Calculated properties

short-circuited MoN(0001)/Ga₀.₆₇Sc₀.₃₃N(0001)/MoN(0001) capacitor with a wurtzite film and N-terminated electrodes, 8 cation planes thick, ordered alloy with zigzag chains of the rarer cation, NiAs-type MoN strained to fit the film, abrupt single-domain model, at the interface that the polarization points away from / r2SCAN+rVV10 (remark: not checked against measurements; an electrode reconstructed) / interfacial Sc–Mo contact density (Sc in the film, Mo in the electrode): 10.6 per nm² / minimum distance between Sc in the film and Mo in the electrode: 3.62 Å / mean interfacial bond length between film Sc and electrode Mo: 3.72 Å